Within r2SCAN+rVV10, C10H10Br2Cl4CuN2 (space group No. 2) is found to have a field gradient Vzz (Cu) of -12.2 ×10²¹ V/m², a field gradient's asymmetry (Cu) of 0.12, a quadrupole coupling size (Cu) of 65.1 MHz and a highest NQR line (Cu) of 32.6 MHz.
Within r2SCAN+rVV10, C10H6F2N4 (space group P-1) is found to have an electrons per atom (filled shells, C 2p) of 2.4, a band centre from the valence band top (filled shells, C 2p) of -6.28 eV, an electrons per atom (filled shells, H 1s) of 0.6, a band centre from the valence band top (filled shells, H 1s) of -6.60 eV, an electrons per atom (filled shells, N 2p) of 3.5 and a band centre from the valence band top (filled shells, N 2p) of -5.13 eV.
Ba2YbNbO6 (space group Fm-3m) was studied in r²SCAN, where its net magnetic moment equals 0.10 μB/atom.
Ba2Nd2Cu2Ti2O11 (space group P4/mmm) was studied in r2SCAN shifted to the HSE06 gap, where its refractive index at long wavelengths equals 2.24, its electronic permittivity equals 5.02, its refractive index at 589 nm equals 2.36, its birefringence at long wavelengths equals 0.202, its birefringence at 589 nm equals 0.300 and its Abbe number equals 12.
GaF3 (space group No. 62) was studied in r²SCAN, where its field gradient Vzz (Ga) equals -0.31 ×10²¹ V/m², its field gradient's asymmetry (Ga) equals 0.37, its quadrupole coupling size (Ga) equals 1.30 MHz and its highest NQR line (Ga) equals 0.664 MHz.
Sc3PS2 (space group P-3m1) was studied in r²SCAN, where its absorption of a small sphere in water (400 to 700 nm) equals 17 μm²/μm³ and its absorption of a small sphere in water (700 to 1350 nm) equals 26 μm²/μm³.
AgMn(PO4)2 (space group No. 12) was studied in r2SCAN+U, where its largest spin moment within a sphere equals 2.60 μB.
Sc3ZrGa12 (space group No. 123) was studied in r²SCAN, where its resistivity times mean free path along worst axis equals 12.5 ×10⁻¹⁶ Ω m².
LiGeBr3 (space group No. 161) was studied in r2SCAN+rVV10, where its electrons per atom (filled shells, Ge 4s) equals 1.9, its band centre from the valence band top (filled shells, Ge 4s) equals -6.16 eV, its electrons per atom (filled shells, Ge 4p) equals 1.7, its electrons per atom (filled shells, Br 4p) equals 5.4 and its band centre from the valence band top (filled shells, Br 4p) equals -2.35 eV.
Within r²SCAN, RbAg(NO3)2 (space group P21/c) is found to have an elastic constant (C46) of 1.1 GPa.
Within r²SCAN, Mg3Ag4Ga (space group No. 139) is found to have a formation energy of -0.17 eV/atom.
Within r²SCAN, Sc4Rh2CuAu (space group No. 166) is found to have a shear modulus of 42.2 GPa, a Young's modulus of 114 GPa, a Poisson ratio of 0.35, a density of 7.72 g/cm³, a hydrostatic bulk modulus of 126 GPa and a universal anisotropy index of 0.07.